First-principles data

- Au1 In1 S2 (space group I-42d): TM heat of formation -0.22 eV/atom
- Ge1 N3 Sr3 (space group R-3): HSE06 hybrid DFT heat of formation -0.63 eV/atom
- As1 Au1 Se1 (space group Cm): rVV10 heat of formation 0.01 eV/atom
- Hf2 Hg3 In6 La1 (space group C2/m): HSE06 hybrid DFT heat of formation -0.27 eV/atom
- Rb2LaBiS4 (space group P2/m): SevenNet-l3i5 (machine-learned potential) heat of formation -1.35 eV/atom
- Al2 C1 Y6 (space group Fm-3m): HSE06 hybrid DFT (remark: doubtful: it includes the strain energy of another functional's geometry) heat of formation -0.42 eV/atom
- Pd1 Ti1 Zr1 (space group Cmcm): TM heat of formation -0.40 eV/atom
- LaIrAl6 (space group P4/mmm): DFT-LDA heat of formation -0.55 eV/atom
- B4 Nb3 Ti1 (space group Pmm2): optB86b-vdW heat of formation -0.82 eV/atom
- Cl6 Fr2 Ga1 Na1 (space group Fm-3m): r2SCAN meta-GGA heat of formation -1.89 eV/atom
- C2 Sc4 Se1 Sn1 (space group P-6m2): r2SCAN meta-GGA heat of formation -1.12 eV/atom
- Co1 Cu1 Ga2 Ni1 (space group P3m1): PET-OMat-S (machine-learned potential) heat of formation -0.14 eV/atom
- Au1 N2 Ti3 (space group P63/mmc): DFT-LDA (remark: doubtful: it includes the strain energy of another functional's geometry) heat of formation -1.64 eV/atom
- La2 P1 Se1 (space group P4/mmm): r²SCAN+D3(BJ) heat of formation -2.12 eV/atom
- NaMgTlF4 (space group I4mm): DFT (PBEsol) heat of formation -2.73 eV/atom
- Ge2 Ru1 (space group I4/mcm): r²SCAN+D3(BJ) heat of formation -0.11 eV/atom
- Na2MgHfTe4 (space group P2/m): r2SCAN meta-GGA heat of formation -1.07 eV/atom
- Ba2 Cu1 Sr2 (space group P4/mmm): rSCAN (remark: doubtful: it includes the strain energy of another functional's geometry) heat of formation 0.02 eV/atom
- As2 Li3 Sc1 (space group P-3m1): DFT (PBEsol) heat of formation -0.93 eV/atom
- Sc1 Sn2 Zr3 (space group P-4m2): MACE-MPA-0 (machine-learned potential) heat of formation -0.46 eV/atom
- Ge2 Pb1 Si4 Sn5 (space group P1): SCAN (remark: doubtful: it includes the strain energy of another functional's geometry) heat of formation 0.16 eV/atom
- Al2 In4 N1 Sb5 (space group Pm): MS-B86bl heat of formation 0.05 eV/atom
- Ga3Al2N2Sb3 (space group I-4m2): PET-MAD-S 1.6 (machine-learned potential) heat of formation -0.08 eV/atom
- Rb4Sr4AsPBi2 (space group I4mm): r²SCAN+SOC heat of formation -0.88 eV/atom